First-principles data

YScC (space group P2/m); HISS+SOC; calculated energy gap 0.0 eV